Computed values

Formula; Space group; Case; Functional; Remark; Result
reaction Ir(acac)(CO)2* → Ir(CO)2* + acac* on Ir(211) precovered with 1.6 acac per nm²; -; 1.82 nm² cell, acac: acetylacetonate; harmonic transition-state theory on rev-vdW-DF2; "this method missed its lab check on clean surfaces' barriers; the layer rearranges into a higher form than its reference, and a lower one may exist; the layer has a lower arrangement that the search missed; the barrier may be too high, as the path starts above the reactants' lowest state; the search may have missed a lower arrangement of the layer; may be too fast, as any rise to the separated fragments isn't counted"; "log10(k1/s⁻¹), forward step, T = 200 °C 8.8; log10(k1/s⁻¹), forward step, T = 300 °C 9.4; log10(k1/s⁻¹), forward step, T = 400 °C 9.8"
gaseous YH(NEtMe)2⁺; -; doublet, rearranged, cation of: bis(ethylmethylamido)hydridoyttrium; ωB97X-D3(BJ); -; zero-point energy EZP 6.090 eV
pristine Cu2O (111) facet; -; "C atom (bonded to 3 H and C; one of 2 alike) of intact adsorbed acetylacetone (enol), coverage = 0.81/nm2"; r²SCAN+rVV10; "another termination may be more stable; the surface is metastable, as it has a lower form; includes a rearrangement of the slab"; "shortest C–H bond length 1.09 Å; max. C-H bond distance 1.10 Å; C–C bond length 1.49 Å; height relative to the topmost heavy atom of the surface before adsorption 2.3 Å"
the aqueous cleavage of the Si-O bond of SiF3-OSi(OH)3 (a cluster model of SiO2) by OH⁻; -; 1 further explicit water, etchant at 1 mol/L, a second alternative to the lowest path found, associative path; ωB97M-V/C-PCM//B3LYP-D4; "this method missed its lab check; with so few waters the barrier may be far off"; Gibbs free energy barrier at 25 °C (largest rise from the reactants or any preceding minimum) 107.6 kJ mol⁻¹
a-SiO2 with 4.1 surface OH sites per nm²; -; "band of the N-C stretch of CH3 bonded to N (mixed with the N-C stretch of CH2 bonded to C and N; the highest in wavenumber of 3 such; one mode per cell) at the reacting site after the step O-H* + Hf(NEtMe)4 → O-Hf(NEtMe)3* + HNEtMe, cell area 1.5 nm²"; rev-vdW-DF2; "one small patch, and a learned potential made the glass; the product may have lower forms"; mean length of the bonds involved in the stretch 1.451 Å
monoclinic HfO2; P21/c, #14; C–W complex (CO–WHf), charge -1, spin 1/2, on the O site with 4 Hf at a mean 2.20 Å, about C1 symmetry, nucleus: Hf with 7 O at 2.04 to 2.27 Å, 3.43 Å from the atom with the most spin; HSE06 hybrid DFT; -; "atomic spin population (Voronoi partitioning) 0.003 electrons; integrated d spin density inside the atomic PAW sphere 0.002 electrons"
SnS-type monolayer Sn2SeTe with Sn and Se in the upper half and Sn and Te in the lower half; -; relaxed from a polar initial structure; HSE06 on r²SCAN+rVV10 geometries; not checked against measurements; "in-plane P_2D 286 pC/m; ΔV (vacuum above minus vacuum below) 0.044 V; mean effective charge of a metal cation over its polar off-centre shift 5.2 e"
(0001)-oriented β-Si3N4 with 6.0 F per nm² and 6.0 NH per nm²; -; "O atom (bonded to C and Al; accepting an H bond from N) of intact adsorbed AlMe2(OiPr), coverage = 0.67/nm2"; PBEsol ΔSCF on r²SCAN+rVV10 geometries; "its lab check passed, but had no case like this; at best metastable, as a reacted form is lower"; O 1s core-level binding energy (CLBE, from the surface's pre-adsorption vacuum level, aligned to one measured peak) 535.90 eV
Cu; Fm-3m, #225; cleavage fracture on a (111) plane decorated with Mn_Cu substitutional defects, 6.03 Mn atoms/nm² (1 per 3 primitive surface cells), charge-neutral supercell, cleaved between atomic layers 2.06 Å apart; r2SCAN meta-GGA; -; "largest magnetic moment on any atom after rigid separation by 0.25 Å 3.79 μ_B; largest magnetic moment on any atom after rigid separation by 0.45 Å 3.82 μ_B; largest magnetic moment on any atom after rigid separation by 0.49 Å 3.83 μ_B; largest magnetic moment on any atom after rigid separation by 0.65 Å 3.84 μ_B; largest magnetic moment on any atom after rigid separation by 0.9 Å 3.86 μ_B; largest magnetic moment on any atom after rigid separation by 1.4 Å 3.88 μ_B"
monolayer α-In2Se3-type In2S2Se whose planes run S, In, S, In, Se from the bottom; -; polar starting point (bottom metal in tetrahedra, top metal in octahedra), relaxed; HSE06 on r²SCAN+rVV10 geometries; "not checked against measurements; another form is lower than the polar one"; "valence band maximum at the Γ point with respect to the top-surface vacuum level -6.860 eV; CBM at Γ vs. vacuum (top surface) -5.581 eV"
θ-Al2O3; -; F–Ga complex (FO–GaAl), charge 0, spin 1/2, on the Al site with 4 O at a mean 1.77 Å and the O site with 3 Al at a mean 1.83 Å, about Cs symmetry, nucleus: Ga with 3 O at 1.87 to 1.89 Å, part of the defect and with the most spin; r²SCAN on HSE06 geometries; "this charge is never the stable one; the isotropic part lacks core polarization; in a test radical the isotropic part was over 25% off the all-electron value"; "⁶⁹Ga isotropic hyperfine coupling 5385 MHz; anisotropic part (A∥ − a_iso)/2 of the ⁶⁹Ga hyperfine interaction 67.4 MHz"
Sn at the Σ3 (111)[1-10] symmetric tilt grain boundary in bcc W; -; one solute atom per 0.70 nm²; DFT (PBEsol); only its sign in r2SCAN was checked against measurements; Rice-Wang strengthening energy per solute atom (positive = strengthening, negative = embrittling), solute in its most stable site on either fracture surface -1.93 eV
melt-quenched amorphous InGaZnO4 (quench rate 270 K/ps); -; "O atom (of a hydroxyl; neighbours Zn at 1.97 Å (which has 4 O), Zn at 2.06 Å (4 O), Ga at 2.10 Å (5 O); H at 0.984 Å; 0.98 Å from the defect) at interstitial H (charge +1; as a hydroxyl; nearest metals Zn at 2.3 Å, Zn at 2.5 Å, Ga at 2.7 Å, Ga at 3.0 Å and In at 3.0 Å), 1 eV smearing, energy calibration from the experimental ZnO peak position"; r²SCAN with half a core hole; "not checked against measurements; a learned potential made the glass"; "oxygen K-edge photoabsorption cross section at peak 1 of 2 1.08 Mb; σ_peak (O K-edge, 2nd of 2 peaks) 1.27 Mb"
Si(100)-(2×1), with one H on each dimer atom; -; "band of the antisymmetric N-C stretch of CH3 bonded to N (mixed with the rock of CH3 bonded to N; one mode per cell) at the reacting site after the step Si-H* + Mo(NtBu)2(NMe2)2 → Si-Mo(NtBu)2(NMe2)* + HNMe2, 1.2 nm² cell"; r²SCAN+rVV10; the product may have lower forms; "mean length of the bonds involved in the stretch 1.454 Å; Cartesian IFC between the bonded atoms in the bond direction 19.3 eV/Å²; portion of the band attributable to the stated motion 70 %"
RuSi; Pm-3m; Ca migration by the vacancy mechanism, on Si's site, paired with a vacancy of Si; RPBE on r²SCAN geometries; "the same calculation in r2SCAN missed its lab check; may not be converged with the cell's size"; Ea for diffusion at constant cv 2.32 eV
Ni2Si; Pnma; V migration by the vacancy mechanism, on Ni's site, paired with a vacancy of Ni, axes b < a < c; RPBE on r²SCAN geometries; "not checked against measurements; activation energies built on it missed their lab check"; "migration energy along [010] 1.53 eV; upper-bound activation energy for migration in three dimensions 1.82 eV; highest transition-state energy among the impurity hops, referenced to the ground-state impurity–vacancy complex 1.21 eV"
amorphous indium gallium oxide with an atomic In:Ga ratio of 1:2; -; "O atom (bonded to 3 Ga; 2.64 Å from the defect) at an O vacancy (charge 0; the missing O was bonded to 2 In and 2 Ga; nearest metals Ga at 1.5 Å, In at 1.8 Å, In at 2.2 Å, Ga at 2.5 Å and Ga at 3.7 Å)"; HSE06 on r²SCAN geometries; "such values missed their lab check; a learned potential made the glass"; ¹⁷O C_Q 5.77 MHz
a single Bi adatom at a close-packed step of Au(100); -; -; r²SCAN+rVV10; this method missed its lab check on barriers; "upper-terrace diffusion barrier (hopping) 0.826 eV; energy barrier for hops parallel to the step, at its lower edge 0.395 eV; downhill hopping barrier across the step, from the upper edge 1.103 eV; step-edge (Ehrlich–Schwoebel) barrier for interlayer hopping, descent saddle minus terrace saddle 0.216 eV; step-descent barrier by exchange, from the upper step edge 0.833 eV; Ehrlich–Schwöbel barrier via atomic exchange (saddle-point energy at the step minus that on the terrace) -0.054 eV"
amorphous multicomponent oxide with In, Ga and Zn cations in a mole ratio of 1:1:4; -; "O atom (bonded to 1 Ga and 2 Zn; 3.26 Å from the defect) at interstitial H (charge -1; as a hydroxyl; nearest metals Ga at 2.5 Å, Zn at 2.6 Å, Zn at 2.6 Å, Zn at 2.9 Å and Ga at 2.9 Å)"; r2SCAN meta-GGA; "such values missed their lab check; a learned potential made the glass; it may ionize in a larger cell; metals trap two of the electrons, and in HSE06 such forms are almost never as stable as charge +1"; "¹⁷O C_Q 4.93 MHz; quadrupole asymmetry parameter η 0.18"
wurtzite GaN; P63mc; Fe on Ga's site next to a vacancy of N, net spin 4 μB at charge +2 and 5 μB at charge +1; DD-r²SCAN + one-dimensional multiphonon theory with HSE06 coupling; "other routes probably dominate; such values missed their lab check badly, and real capture can be far faster"; σn(T = 300 K) for direct multiphonon capture of an electron at a defect of charge +2 1.1e-20 cm²
cobalt silicide CoSi2; Fm-3m, #225; one extra P atom, in a Co site, the original Co pushed off it; PBEsol + defect scattering theory; "not checked against measurements; a host atom left its site as it relaxed; probably only metastable against splitting into two defects"; residual resistivity per atomic percent in the dilute limit 13.7 μΩ cm per at.%
amorphous In-Ga-Zn oxide (In:Ga:Zn = 2:3:1); -; "O atom (bonded to 1 In, 1 Ga and 2 Zn; 3.81 Å from the defect) at an O vacancy (charge 0; the missing O was bonded to 1 In and 2 Ga; nearest metals In at 1.3 Å, Ga at 1.8 Å, Ga at 2.4 Å, In at 3.3 Å and Zn at 3.5 Å)"; LAK on r²SCAN geometries; "such values missed their lab check; a learned potential made the glass; the sign means little, as η is near 1"; ¹⁷O C_Q -2.38 MHz
initially clean Mo(110) with 21.5 H atoms added per nm²; -; recoil ejection of MoH from the surface, MoH with its shared ligands kicked outward normal to the surface, its Mo bonded to 10 surface Mo and 3 surface H atoms, its H atoms making 1 bonds to surface Mo, Mo 1.17 Å under the uppermost atom, 0.84 nm², 0 K, one run at 10.29 eV recoil; r²SCAN molecular dynamics; -; "exit angle relative to the surface normal as the molybdenum breaks free 2 deg; surface-parallel component of the Mo kinetic energy at escape 0.00 eV; kinetic energy of the substrate when Mo clears the surface 0.60 eV; maximum substrate atom displacement at the moment of Mo escape 1.53 Å"
amorphous In-Ga oxide (In:Ga = 1:5); -; "Ga atom (bonded to 5 O; 3.90 Å from the defect) at interstitial H (charge -1; as a hydroxyl; nearest metals Ga at 2.2 Å, Ga at 2.4 Å, In at 2.7 Å, In at 3.0 Å and Ga at 3.2 Å)"; r2SCAN meta-GGA; "such values missed their lab check; a learned potential made the glass; metals trap two of the electrons, and in HSE06 such forms are almost never as stable as charge +1; includes a lasting rearrangement of the glass"; "⁷¹Ga QCC (C_Q) -28.7 MHz; quadrupole asymmetry parameter η 0.58"
O vacancy with added H and F near the interface of monoclinic HfO2(001) on amorphous SiO2; -; at a depth of 0.7 Å in monoclinic HfO2 from interface 1; HISS; "one site in one model; the same calculation in HSE06 missed its lab check"; (+2/0) charge transition level above the VBM of monoclinic HfO2 4.32 eV
amorphous multicomponent oxide with In, Ga and Zn cations in a mole ratio of 10:1:1; -; "In atom (bonded to 5 O; 3.57 Å from the defect) at interstitial H (charge -1; as a hydroxyl; nearest metals In at 2.6 Å, In at 2.6 Å, In at 2.7 Å, In at 2.8 Å and In at 3.1 Å)"; HSE06 on r²SCAN geometries; "such values missed their lab check, which had only other elements; a learned potential made the glass; it may ionize in a larger cell; metals trap two of the electrons, and in HSE06 such forms are almost never as stable as charge +1"; ¹¹⁵In quadrupole coupling C_Q (eQV_zz/h) 211 MHz
zinc blende AlN co-doped with 25% Mg and 25% Sn on the cation sites; -; fully relaxed, single Al24Mg12Sn12N48 SQS; r2SCAN meta-GGA; not checked against measurements; ΔE vs. wurtzite (B4) 28.9 meV per formula unit
amorphous multicomponent oxide with In, Ga and Zn cations in a mole ratio of 1:1:2; -; nearest metal to an H on metal at an O vacancy holding two H (charge +2); r²SCAN ΔSCF; "not checked against measurements; a learned potential made the glass; some sites include a lasting rearrangement of the glass"; Zn 2p XPS BE shift variability between sites where the probed atom is Zn (1 SD, n = 6) 0.20 eV
Ga-doped MgZnO2 (Pmc2₁), 12.5% Ga_Mg, 2.6×10²¹ cm⁻³; -; ordered alloy, neutral dopants in a periodic supercell, undoped r2SCAN lattice parameters, without SOC; TASK on r²SCAN geometries; not checked against measurements; "EF − EC (rigid-band approximation, undoped host at the same electron concentration) 1.484 eV; g(EF) of the undoped host in the rigid-band model at equal electron concentration 3.4e+21 per eV per cm³"
clean (010) surface of β-Ga2O3; -; "surface O atom (bonded to 2 Ga, and to Hf of the adsorbate; 0.1 Å below the adsorbate-free surface's top heavy atom) beside the adsorbed product of the step Hf(NMe2)4 → Hf(NMe2)3* + NMe2*, coverage = 0.73/nm2"; r²SCAN ΔSCF on r²SCAN+rVV10 geometries; "its lab check passed, but had no case like this; the surface is metastable, as it has a lower form; the product may have lower forms"; "O 1s core-level binding energy (CLBE, from the surface's pre-adsorption vacuum level, aligned to one measured peak) 536.81 eV; EB(O 1s) − EB(substrate O 1s) 0.47 eV; initial-state contribution to the O 1s core-level shift relative to the substrate peak 0.66 eV; O 1s core-level shift from the substrate line (final-state part only) -0.19 eV"
zinc-blende InP; -; In-site Bi (BiIn), M_tot = 0 μ_B at q = +2, M_tot = 1 μ_B at q = +1; HSE06 hybrid DFT; "from an extrapolated curve; such barriers missed their lab check, and real ones can be far lower"; electron capture barrier Eb (classical, CCD, initial charge state q = +2) 0.74 eV
SiO2/Si0.75Ge0.25(110) strained to Si; -; Si dangling bond (backed by three Si, a centre of the Pb family) near the interface, 0.9 Å into the Si0.75Ge0.25 from interface 1, total charge -1, reaction: Si-H + H in a bond of the channel → bare Si + H2; HISS + transition-state theory with a kT/h prefactor; "one path at one site in one model; the bonds that change differ from those named; the same calculation in HSE06 missed its lab check"; "lg(kf/s⁻¹), ZPE-corrected, at 125 °C 2.9; lg(kf/s⁻¹), ZPE-corrected, at 400 °C 7.2; log10(k_rev/s⁻¹) with zero-point energy correction at 125 °C 0.6; log10(k_rev/s⁻¹) with zero-point energy correction at 400 °C 5.9"